First-principles data

With DD-r2SCAN, we obtain for the vacancy-Nb pair (Va<sub>O</sub>–Nb<sub>Hf</sub>) in monoclinic hafnium oxide (on the O site with 3 Hf neighbours at a mean 2.08 Å, net spin 0 μB at charge +3 and 1 μB at charge +2) (remark: the pair isn't bound at some charges; such values missed their lab check) an emission bandwidth at 0 K for electron capture by a center of charge +3 of 0.54 eV.